First-principles data

PET-MAD-S 1.6 (machine-learned potential) predicts that Ge4SSeTe2 (Pm) has a VRH shear modulus G of 17.74 GPa, a VRH-averaged elastic modulus E of 43.53 GPa, a ν_VRH of 0.227, an isotropic aggregate VP of 3.086 km/s, a transverse sound velocity vt of the polycrystalline aggregate of 1.834 km/s and an elastic-constant Debye temperature TD of 204.5 K.